An ultrathin sheet of FeRhSe2 (P-4m2, tetragonal) (3-layer stack) was studied in rev-vdW-DF2, where its electron work function equals 4.1 eV.
A (0 1 0) slab of Au5Zn2Al2 (C2/m, monoclinic) (film 4.4 angstroms in thickness) was studied in GAM (remark: doubtful), where its electron work function equals 4.4 eV.
A (1 1 0) slab of Ca4Au5In (P4/mmm, tetragonal) (film 7.6 angstroms in thickness) was studied in r2SCAN, where its electron work function equals 3.1 eV.
Within HSEsol, a (1 0 1) slab of MgHf2Ir3 (P4/mmm, tetragonal) (film 6.0 angstroms in thickness) is found to have an electron work function of 3.8 eV.
Within SG4, the (11-20) surface of CaPtAs (P-6m2) (8.4 Å film) is found to have an electron work function of 3.7 eV.
Within rev-vdW-DF2, the (10-11) surface of MgPd6Ga8 (R-3) (11.8 Å film) is found to have an electron work function of 4.6 eV.
Within rMS-RPBEl, a (1 1 0) slab of TiCrMnAl (F-43m, cubic) (film 4.2 angstroms in thickness) (remark: doubtful) is found to have an electron work function of 4.0 eV.
A (1 0 0) slab of CrB-type TiB (film 9.8 angstroms in thickness) was studied in HSE06, where its electron work function equals 3.8 eV.